Calculated properties

crystal  space group  functional  result
rhombohedral Bi3Te4  R-3m, rhombohedral  r2SCAN+rVV10  bismuth 6s density of states at the Fermi energy per eV per bismuth atom 0.012; bismuth 6p density of states at the Fermi energy per eV per bismuth atom 0.70; tellurium 5s density of states at the Fermi energy per eV per tellurium atom 0.054; tellurium 5p density of states at the Fermi energy per eV per tellurium atom 0.21
monoclinic Hf5C4O  C2/m, monoclinic  DFT (r2SCAN)  hafnium 5d density of states at the Fermi energy per eV per hafnium atom 0.31; carbon 2p density of states at the Fermi energy per eV per carbon atom 0.11; oxygen 2p density of states at the Fermi energy per eV per oxygen atom 0.088
TaNiRh  P63/mmc  DFT (r2SCAN)  tantalum 5d density of states at the Fermi energy per eV per tantalum atom 0.29; nickel 3d density of states at the Fermi energy per eV per nickel atom 0.13; rhodium 4d density of states at the Fermi energy per eV per rhodium atom 0.30
rhombohedral Au3Pd3Sc2  R32, rhombohedral  DFT (r2SCAN)  scandium 3d density of states at the Fermi energy per eV per scandium atom 0.90; palladium 4d density of states at the Fermi energy per eV per palladium atom 0.19; gold 5d density of states at the Fermi energy per eV per gold atom 0.077